| Formula | Space group | System | Method | Remark | Result |
|---|---|---|---|---|---|
| Cu$_{2}$Ga$_{2}$SeTe$_{3}$ | C2, No. 5 | - | DFT-PBEsol | - | cell volume per atom 25.4 Å³/atom |
| Y$_{2}$S$_{2}$Se | Immm, No. 71 | - | DD-r2SCANH | - | calculated VBM–CBM gap 3.17 eV |
| TiV$_{2}$Ru | F$\bar{4}$3m, No. 216 | - | AM05 | without LO-TO splitting | highest-frequency Γ mode without LO–TO splitting 297 cm⁻¹ |
| Sc2Rh6B | Fm-3m | - | DFT-HSE06 | without LO-TO splitting | highest-frequency Γ mode without LO–TO splitting 614 cm⁻¹ |
| WRh | Pmma, No. 51 | +2.4% biaxial strain in the (010) plane | DFT-PBEsol | without LO-TO splitting | highest-frequency Γ mode without LO–TO splitting 194 cm⁻¹ |
| Li2HfZn3 | P4/mmm | - | DFT-r2SCAN | - | calculated VBM–CBM gap 0.00 eV |
| MgTa2Sn | P4/mmm | - | HSE12s | - | electronic density of states near the Fermi level (within about 0.2 eV) 0.346 states/eV per atom; mean Fermi velocity ⟨v$_{F}$⟩ 5.546 10⁵ m/s |
| Ta$_{2}$PtAl$_{3}$ | R$\bar{3}$m, No. 166 | - | mBEEF | - | formation energy from the elements -0.67 eV per atom |